{"formula": "Ni3La2Si2", "case": "(001)-oriented slab, thickness: approx. 12 Å, indexing: ordered cell, substitution: Pt for outermost Ni", "xc": "r2SCAN", "work function [eV]": 4.21}
{"formula": "Sc4Pd2NiZn", "sg": "R-3m", "case": "(11-20) surface, 11.5 Å film", "xc": "HSE03", "work function [eV]": 3.52}